Formula & Space group & Case & Functional & Remark & Result \\
\hline
ordered Hf$_{0.25}$Zr$_{0.75}$O$_{2}$ & C2/m, monoclinic & - & PBE & doubtful & hole mass (harmonic mean over directions) 0.714 m_e \\
half-Heusler TiNiGe & - & - & LDA & - & hole mass (harmonic mean over directions) 0.906 m_e; shear modulus (Hill average) 91.63 GPa; Young's modulus (Hill average) 232.4 GPa; elastic constant C11 278.8 GPa; elastic constant C12 111.6 GPa \\
ordered Sn$_{0.5}$Si$_{0.5}$O$_{2}$ & C2, monoclinic & at 4 GPa & PBEsol & doubtful & hole mass (harmonic mean over directions) 5.949 m_e \\
In$_{2}$AsAlN$_{4}$ & I$\bar{4}$, tetragonal & - & r2SCAN & - & hole mass (harmonic mean over directions) 1.437 m_e \\
CsGaBrF$_{2}$ & Imm2, orthorhombic & - & PBE & doubtful & hole mass (harmonic mean over directions) 6.088 m_e \\
Au$_{8}$O$_{3}$S & P$\bar{4}$2m, tetragonal & +1.6% biaxial strain in the (001) plane, other dimensions held & PW91 & - & hole mass (harmonic mean over directions) 0.308 m_e \\
ordered Mg$_{0.5}$Zn$_{0.5}$SiO$_{3}$ & C2/c, monoclinic & +0.75% shear strain between [100] and [010] & PBEsol & doubtful & hole mass (harmonic mean over directions) 4.804 m_e \\
Sc$_{4}$AlBN$_{6}$ & P3m1, trigonal & - & PBEsol & - & hole mass (harmonic mean over directions) 4.915 m_e \\